DFT results

r2SCAN+rVV10 gives the etch step (*Si)2(*SiF)SiF + HF(g) → (*Si)2SiF2 + *SiHF (HF breaking the Si-Si dimer bond) on Si(100)(2×1)-F, one F atop each dimer atom (simulation cell with a 1.18 nm² cross-section parallel to the surface) a zero-point energy contribution to the activation energy from the adsorbed state of -0.08 eV, a ZPE correction to the transition-state energy (vs. separated reactants) of -0.02 eV, a ΔZPE of adsorption before reaction of 0.06 eV and a ZPE correction to the reaction energy (separated reactants → product) of 0.04 eV.